DFT results

crystal & space group & system & functional & remark & result \\
\hline
[WO2(H3SiO4)(OH)(H2O)2] dissolved in water & - & distorted octahedral, singlet, ligand bound by 1 O, protonated at O ×3; ligand, in any protonation state: silicate & ωB97M-V/SMD//B3LYP-D4 with no outer waters & - & Wiberg bond order between tungsten and the coordinating oxygen of the ligand 0.68; smallest Wiberg bond order between W and an oxo ligand 1.64; highest W–oxo Wiberg bond order 1.68; W–hydroxido Wiberg BO 0.78; lowest Wiberg index between tungsten and an aqua ligand 0.18; maximum tungsten–water bond order (Wiberg) 0.23 \\
a shorted capacitor of wurtzite Al0.67Sc0.33N (0001) between Ti-ended TiN(111) electrodes & - & 8 cation planes thick, ordered alloy with zigzag chains of the rarer cation, at -2% biaxial strain, rock-salt TiN strained to fit the film, abrupt single-domain model & r2SCAN+rVV10 & the same calculation in HSE06 missed its lab check; the electrode is strained by up to 7.5% & conduction-band offset from the electrode Fermi level (P away from the interface) 0.92 eV; electron barrier height for polarization directed toward the interface 2.12 eV; p-type Schottky barrier with polarisation pointing away from the interface 2.74 eV; hole barrier Φ_h at the interface with positive bound polarization charge 1.54 eV \\
amorphous In-Ga-Zn oxide (In:Ga:Zn = 1:3:6) & - & O atom (bonded to 1 Ga and 2 Zn; to 1 Ga and 3 Zn without the defect; 2.93 Å from the defect) at an O vacancy holding two H (charge 0; as two H on metals; the missing O was bonded to 1 Ga and 3 Zn; nearest metals Zn at 2.0 Å, Zn at 2.1 Å, Ga at 2.6 Å, Zn at 2.8 Å and Zn at 3.3 Å) & HSE06 on r2SCAN geometries & such values missed their lab check; a learned potential made the glass & ¹⁷O quadrupole coupling constant (C_Q) 3.81 MHz \\
HfO2 & Pca21, no. 29 & phosphorus at an interstitial site, at the energy minimum of the migration path & r²SCAN & a rival form or path lies close; not checked against measurements & relaxation volume for q = -1, E_F at the VBM 21.8 Å³; relaxation volume in charge state -1 with the Fermi level at the conduction band minimum 20.0 Å³ \\
a-InGaZnO4 & - & In atom (bonded to 5 O and 1 H; to 6 O without the defect; 1.94 Å from the defect) at an O vacancy holding one H (charge +1; as H on metal; the missing O was bonded to 3 In and 1 Zn; nearest metals Zn at 2.1 Å, In at 2.1 Å, In at 2.6 Å, In at 2.8 Å and Ga at 3.0 Å) & r²SCAN & not checked against measurements; a learned potential made the glass; the structure isn't a minimum in HSE06; without the cell's charged background, about 0.2 eV higher per unit of positive charge; with the core hole its sign may differ & initial-state In 1s core-level shift (CLS) from the mean In binding energy in the defect-free film 0.31 eV; defect-induced initial-state shift in the In 1s binding energy of the same atom 0.39 eV \\
the gas-phase reaction cyclo[CH(CH3)CH2CH2CH2CH2CH2] → cyclo[C(CH3)CH2CH2CH2CH2CH2] + H & - & - & CCSD(T)//PBE0-D3(BJ) & not checked against measurements & enthalpy change for the reaction at 298 K 407.3 kJ/mol \\
thermal ALD of Ir on Ir(111) from Ir(MeCp)(chd), then H2 & - & doses: 10 Pa for 2 s then 100 Pa for 10 s, with 5 s purges, chd: 1,3-cyclohexadiene & a mean-field microkinetic model on r2SCAN+rVV10//rev-vdW-DF2 (worse than guessing on published processes) & this model missed its lab check; the model has no sink for the precursor's carbon, so any that stays limits growth; self-limited growth & net GPC (Ir, 400 °C) 1.4 atoms/nm² \\
I2 stacking fault on (0001) in a random wurtzite Ga0.833In0.167N alloy & - & unsegregated & HSE06 on r2SCAN geometries & the same calculation in r2SCAN missed its lab check & stacking fault energy 78.3 mJ/m² \\
4H-SiC & P63mc & Ir on Si's site, on the hexagonal site of Si, net spin 2 μB at charge -1 and 3 μB at charge -2 & r²SCAN & this method missed its lab check & ε(2−/−) − E_v 2.44 eV; E_c − ε(2−/−) 0.17 eV \\
SiH3CH3* → CH3* + SiH3* on Mo(110) & - & - & r2SCAN+rVV10//rev-vdW-DF2 & the same calculation in rev-vdW-DF2 missed its lab check; it probably has a faster way to split & activation barrier relative to the adsorbed reactant 0.53 eV; apparent activation energy relative to the gas-phase reactant -1.79 eV \\
atomic F adsorbed on bare θ-TaN(0001), ending in Ta & - & coverage 1.12 per nm² & r2SCAN+rVV10 & this method missed its lab check; the surface is metastable, as it has a lower form & adsorption energy, defined as E(adsorbate/surface) − E(surface) − E(free adsorbate) -6.16 eV; adsorption energy with respect to 1/2 F2(g) -5.30 eV \\
bare Co(0001) & - & reaction Mo(C6H6)2 → Mo(C6H6)* + C6H6*, 0.84 nm² cell, gas at 10 Pa & transition-state theory on optB88-vdW//r2SCAN+rVV10 & r2SCAN+rVV10 missed its lab check on sticking probabilities; a higher saddle may lie on the way; crowded by its periodic images; the adsorbed molecule has a nearly broken bond; the saddle covers only part of the step; with estimated vibrations & log10(k/s⁻¹) from the adsorbed state at 250 °C 3.8 \\